WC gives rhombohedral MoCo3Ge4 in #146 a mean density of states in a window of roughly ±0.4 eV centred on E_F of 0.869 states/eV per atom, a spin polarization around the Fermi energy of -12.76 % and a maximum spin magnetic moment on a single atom of 0.324 μ_B.